Computed values

| formula | symmetry | system | method | result |
|---|---|---|---|---|
| TiSe2 | I41/amd, #141 | - | vdW-DF-cx | average DOS within approximately ±0.2 eV of the Fermi level 0.440 states/eV per atom |
| AlGaS5 | I-4 | - | r²SCAN | V/N 21.2 Å^3/atom |
| CdMg3SeTe3 | P3m1, #156 | - | HSE06 | V/N 32.2 Å^3/atom |
| Ga3AlAsSb3 | P3m1, #156 | uniaxially strained by -1% along [11-20] | r2SCAN+SOC | average DOS within approximately ±0.2 eV of the Fermi level 0.021 states/eV per atom; strain energy 0.801 meV atom⁻¹; uniaxial stress (tension positive) -0.942 GPa |